{"compound": "Na2CO3", "space_group": "C2/m", "system": "(001) surface, ending in half a plane of Na over 2 O", "method": "r2SCAN", "isotropic surface stress f (tensile positive) [N/m]": 0.5}
{"compound": "orthorhombic Y3Pd5", "space_group": "Cmcm", "system": "Pd_Y–Y_Pd double antisite, charge: 0", "method": "r2SCAN", "antisite pair formation energy (nearby sites) [eV]": 1.88}
{"compound": "hexagonal ordered LiBaSb0.5As0.5", "space_group": "P-6m2", "system": "K replacing Ba (K_Ba), growth conditions giving the lowest defect formation energy", "method": "r2SCAN+rVV10 with HSE06 band edges", "E_form (EF at midgap) [eV]": -0.01}
{"compound": "monoclinic GeSiS3", "space_group": "P21/c", "system": "antisite S on the Si sublattice (S_Si)", "method": "r2SCAN+rVV10 with HSE06 band edges", "triple acceptor level (2−/3−) above Ev [eV]": 2.35, "triple acceptor level (2−/3−) below Ec [eV]": 0.55}
{"compound": "tetragonal K2Ga3", "space_group": "I4/mmm", "system": "neutral Ga vacancy defect (v_Ga), Wyckoff position 4e at (0, 0, 0.14), Ga-rich limit", "method": "r2SCAN", "formation energy before relaxation [eV]": 1.68}
{"compound": "tetragonal CaLa2Se4(001) surface", "space_group": "I-42d", "system": "a half layer of Ca termination above 2 Se, from the bulk band edges", "method": "HSE06", "valence band maximum below the vacuum level [eV]": 5.05}
{"compound": "YAg2CuF8", "space_group": "P-1", "system": "(001) surface, ending in Ag0.5F (out of AgF) over F", "method": "r2SCAN", "work function Φ [eV]": 6.97}
{"compound": "rhombohedral CaMg2Ni9(0001) surface", "space_group": "R-3m", "system": "Mg termination above 3 Ni", "method": "r2SCAN", "work function Φ [eV]": 3.35}
{"compound": "orthorhombic Sr2MgBiSb", "space_group": "Cmc21", "system": "C replacing Bi (C_Bi)", "method": "r2SCAN+rVV10 with HSE06 band edges", "remark": "further charges may be stable", "E_ZPL (electron capture, initial charge 0) [eV]": 0.83, "relaxation energy E_rel (electron capture, initial charge 0) [eV]": 0.39, "avg. phonon energy (e⁻ capture at q = 0) [meV]": 16, "lower bound on the HR factor for electron capture at charge 0": 24.0, "classical barrier for electron capture by multiphonon emission at a center of charge 0 [eV]": 0.13, "PL band maximum ħω_max for radiative capture of a CBM electron in charge state 0 [eV]": 0.44}
{"compound": "tetragonal VRhZn(100) surface", "space_group": "P4/nmm", "system": "VRhZn termination above VRhZn", "method": "r2SCAN", "E_surf [J/m2]": 2.39}
{"compound": "monoclinic S2I2O11", "space_group": "P21/c", "system": "F replacing O (F_O), Wyckoff 4e, x = 0.08, y = 0.67, z = 0.68, equilibrated with the competing phases the compound would decompose into", "method": "r2SCAN+rVV10 with HSE06 band edges", "energy of formation for net charge +1 with the electron chemical potential at the VBM [eV]": -1.83, "energy of formation for net charge 0 with the electron chemical potential at the VBM [eV]": 1.14, "energy of formation for net charge -1 with the electron chemical potential at the VBM [eV]": 3.82}
{"compound": "VAs", "space_group": "Cmcm", "system": "(110) surface, ending in As over 2 V", "method": "r2SCAN", "sphere-integrated magnetisation of the outermost vanadium atoms [Bohr magnetons]": 1.65}
{"compound": "cubic Sc2O3", "space_group": "Ia-3", "system": "S replacing O (S_O)", "method": "DD-RSH-CAM", "remark": "further charges may be stable", "transition level (4+/2+) above Ev [eV]": 2.49, "transition level (4+/2+) below Ec [eV]": 4.79, "transition level (2+/0) above Ev [eV]": 2.85, "transition level (2+/0) below Ec [eV]": 4.44}
{"compound": "tetragonal Hf2ON2", "space_group": "I4/mmm", "system": "Nb replacing Hf (Nb_Hf)", "method": "r2SCAN with HSE06 band edges", "remark": "further charges may be stable", "emission bandwidth at 300 K for hole capture by a center of charge 0 [eV]": 0.53}
{"compound": "stannite Cu2HgSiTe4", "space_group": "I-42m", "system": "neutral Te vacancy defect (v_Te), tellurium chemical potential at its upper limit", "method": "r2SCAN+rVV10", "remark": "ends as Hg on Te's site beside a vacancy of Hg", "E_f [eV]": 1.86}
{"compound": "monazite-type SrSeO4", "system": "Na replacing Sr (Na_Sr), host decomposition products as atomic reservoirs", "method": "r2SCAN with HSE06 band edges", "energy of formation for net charge +1 with the electron chemical potential at the VBM [eV]": 1.51, "energy of formation for net charge 0 with the electron chemical potential at the VBM [eV]": 2.06, "energy of formation for net charge -1 with the electron chemical potential at the VBM [eV]": 3.65}